* zinc-blende BeS (F-43m, cubic): r2SCAN square root of the per-axis mean-square displacement (MSD) of Be at 298 K 0.084 Å, square root of the per-axis mean-square displacement (MSD) of S at 298 K 0.070 Å